Calculated properties

We ran MACE-MPA-0 (machine-learned potential) on Fe at the Cu position (site 3 of 3) in Cu$_3$CoY$_4$ in Pmm2, no. 25 (1 in 12) and found that its substitution energy is 0.77 eV.

We ran r2SCAN on In at the Au position (site 1 of 3) in Au$_3$BaGe in P4/nmm, no. 129 (16.7% In) and found that its DOS within ~0.4 eV of E$_F$ is 0.408 states/eV per atom.

We ran HISS+SOC on AuBi2F12 in P-1 and found that its DOS within ~0.4 eV of E$_F$ is 0.154 states/eV per atom.

We ran PBEsol on a neutral Mg-on-Rh antisite defect in PtRhMg$_6$ in C2/m, no. 12 (32-atom cell, from the pure elements) and found that its formation energy is 1.05 eV.

We ran r2SCAN on Sr$_8$AsP$_5$ in I-4, no. 82 and found that its DOS within ~0.4 eV of E$_F$ is 0.856 states/eV per atom.

We ran HSE06 on MgPt2Al in I4/mmm and found that its DOS within ~0.2 eV of E$_F$ is 0.186 states/eV per atom and its average v$_F$ is 12.49 10⁵ m/s.

When PtPd$_5$Mg$_2$B in I4mm, no. 107 is calculated with r2SCAN, the E$_{form}$ is -0.63 eV/atom.

When the (001) facet of Pd$_2$Co in Immm, no. 71 (8.1 Å film) is calculated with PET-OMat-S (machine-learned potential), the γ$_{surf}$ is 1.67 J/m2.

We ran mTASK on As at the C position (2-fold site) in CuK$_3$C$_4$N$_4$ in R3c, no. 161 (1 in 8) and found that its total spin moment m$_s$ of the cell is 1 μ_B and its highest spin moment of any atom is 0.422 μ_B.

We ran HSE06 on a 2D form of Mn$_2$TiS$_6$ in C2/m, no. 12 (2 layers) (remark: doubtful: this k-mesh is coarse for a metal) and found that its ionisation energy is 6.00 eV.

When the (001) facet of InScYN$_3$ in P4/nmm, no. 129 (13.9 Å film) is calculated with r2SCAN, the γ$_{surf}$ is 0.94 J/m2.

We ran HSE06 on the (001) facet of PtCuSb in Cmce, no. 64 (12.9 Å film) and found that its calculated band gap is 0.00 eV.

When SnZn$_2$MgSe$_4$ in I-42m, no. 121 is calculated with SCAN+rVV10, the average volume per atom is 26.5 Å³ per atom.

When Pb at the Mg position in Al$_3$Pt$_4$MgCa$_2$ in P-4m2, no. 115 (1 in 4) is calculated with vdW-DF2 (remark: doubtful: it includes the strain energy of another functional's geometry), the substitution energy is 1.78 eV.

We ran PBEsol on a neutral missing Zn atom in GaZn$_2$Ag$_9$ in P4/mmm, no. 123 (24-atom cell, from the pure elements) and found that its formation energy is 0.89 eV.

We ran optPBE-vdW on the (11-20) facet of AgAu$_2$PdCa$_4$ in R-3m, no. 166 (12.6 Å film) (remark: doubtful: it includes the strain energy of another functional's geometry) and found that its γ$_{surf}$ is 0.73 J/m2.